Calculated properties

Formula & Space group & Theory & Remark & Phonon-limited electron mean free path at 300 K [nm] & Phonon contribution to the electrical resistivity at 300 K [micro-ohm cm] & experimental value \\
\hline
BaMn$_{2}$Ge$_{2}$ & I4/mmm & phonons alone in PBEsol, with the spins held in order, at 300 K & - & 5.5 & 79.02 & - \\
L10 FeNi & - & phonons alone in PBEsol, with the spins held in order, at 300 K & - & 47.9 & 2.68 & FeNi (Fm-3m): resistivity = 45 μΩ cm (nominal composition, typical value) \\
Fe$_{5}$Co$_{4}$ & I4/mmm & phonons alone in PBEsol, with the spins held in order, at 300 K & - & 58.8 & 2.64 & - \\
Fe$_{6}$BP & C2 & phonons alone in PBEsol, with the spins held in order, at 300 K & - & 3.4 & 84.52 & - \\
Co$_{5}$Cu & Amm2 & phonons alone in PBEsol, with the spins held in order, at 300 K & - & 49.9 & 3.10 & - \\
L12 CoPd$_{3}$ & - & phonons alone in PBEsol, with the spins held in order, at 300 K & - & 42.5 & 4.04 & - \\
MnFe$_{5}$Al$_{6}$ & Cmmm & phonons alone in PBEsol, with the spins held in order, at 300 K & - & 5.07 & 42.83 & - \\
Fe$_{8}$Ni & I4/mmm & phonons alone in PBEsol, with the spins held in order, at 300 K & - & 12.5 & 9.64 & - \\
Fe$_{2}$Co$_{3}$Al & Cmmm & phonons alone in PBEsol, with the spins held in order, at 300 K & - & 26.7 & 5.53 & - \\
Co2MnPb & Fm-3m & phonons alone in PBEsol, with the spins held in order, at 300 K & - & 20.6 & 7.65 & - \\
Mn2Ga2Ge & C2/m & phonons alone in PBEsol, with the spins held in order, at 300 K & relaxed again to an a axis 7% shorter than its try's & 4.0 & 56.54 & - \\
quaternary Heusler MnCoNiSn & F$\bar{4}$3m & phonons alone in PBEsol, with the spins held in order, at 300 K & - & 15.1 & 8.50 & - \\
Mn$_{2}$Ga$_{3}$ & P4/m & phonons alone in PBEsol, with the spins held in order, at 300 K & - & 2.1 & 132.05 & - \\
CeFe4Al8 & I4/mmm, no. 139 & phonons alone in PBEsol, with the spins held in order, at 300 K & - & 6.7 & 37.38 & - \\
kagome Fe3Sn2 & R-3m & phonons alone in PBEsol, with the spins held in order, at 300 K & - & 5.0 & 51.86 & - \\
rhombohedral Y$_{2}$Fe$_{17}$ & - & phonons alone in PBEsol, with the spins held in order, at 300 K & relaxed again to a volume 10% smaller than its try's & 1.4 & 161.27 & - \\
Fe5IrSi2 & P-4m2 & phonons alone in PBEsol, with the spins held in order, at 300 K & - & 14.7 & 15.48 & - \\
MnCo5Al4 & P4/mmm & phonons alone in PBEsol, with the spins held in order, at 300 K & - & 42.5 & 12.28 & - \\
FeSiB & C2/m & phonons alone in PBEsol, with the spins held in order, at 300 K & - & 6.6 & 81.30 & - \\
eta-Mn$_{3}$N$_{2}$ & I4/mmm & phonons alone in PBEsol, with the spins held in order, at 300 K & relaxed again to a volume 13% smaller than its try's & 2.3 & 62.27 & - \\
Fe$_{3}$Zn$_{4}$ & P6$_{3}$/m & phonons alone in PBEsol, with the spins held in order, at 300 K & - & 17.4 & 13.19 & - \\
FeB-type MnB & Pnma & phonons alone in PBEsol, with the spins held in order, at 300 K & - & 5.9 & 24.83 & resistivity = 57 μΩ cm (293 K) \\
Fe$_{14}$CoSi & Cmmm & phonons alone in PBEsol, with the spins held in order, at 300 K & - & 6.2 & 19.82 & - \\
CoNi2 & Immm & phonons alone in PBEsol, with the spins held in order, at 300 K & - & 73.9 & 1.82 & - \\
FeB & I41/amd & phonons alone in PBEsol, with the spins held in order, at 300 K & - & 10.7 & 25.57 & FeB (Pnma): resistivity = 80 μΩ cm (293 K) \\
A-site-ordered perovskite BaLaCo$_{2}$O$_{6}$ & - & phonons alone in PBEsol, with the spins held in order, at 300 K & - & 5.7 & 39.09 & - \\